formula; case; theory; remark; Rh–C distance in the transition state, breaking bond [Å]; magnitude of the imaginary vibrational wavenumber at the saddle point, slab kept rigid [cm-1]; net adsorbate charge at the transition state from Bader analysis [e]; ΔE_ZPE‡ for the forward reaction [eV]
reaction Rh(cod)* → Rh* + cod* on Rh(211); cod: 1,5-cyclooctadiene; rev-vdW-DF2; DFT didn't follow the whole path; 3.45; 52; -0.19; -0.10